Formula; Case; Method; Remark; Minimum H(molecule)–O(surface) distance [Å]; Total Bader charge of the adsorbed molecule [e]
amorphous MoO3 with 4.1 OH per nm² (a model of molybdenum's native oxide), carrying the product of O-H* + Ru(acac)2(CO)2 → O-Ru(acac)(CO)2* + Hacac; H2 adsorbed, 1.46 nm² surface unit cell; r²SCAN+rVV10; "one patch of a glass that a learned potential made; the precursor's own reaction is doubtful"; 2.59; 0.00